Computed values

- a Ga dangling bond (backed by three N) with added O near the interface of Si3N4 on the polar faces of GaN, 0.6 Å into the GaN from interface 1, the Ga face, (0001), of GaN against Si3N4: HSE06 hybrid DFT (remark: one site in one model; the site was built around H, so may be tight; a lower structure may be missing; the passivant also bonds to other atoms; the defect moves or rebonds away from this site; not checked against measurements) binding energy (positive if bound) relative to a free O atom (charge +1 before and after) 4.35 eV, binding energy (positive if bound) relative to a free O atom (charge 0 before and after) 5.40 eV, binding energy (positive if bound) relative to a free O atom (charge -1 before and after) 8.03 eV, binding energy (positive if bound) relative to a free O atom (Fermi level at the VBM of GaN) 4.35 eV, binding energy (positive if bound) relative to a free O atom (Fermi level at mid-gap of GaN) 5.58 eV, binding energy (positive if bound) relative to a free O atom (Fermi level at the CBM of GaN) 8.03 eV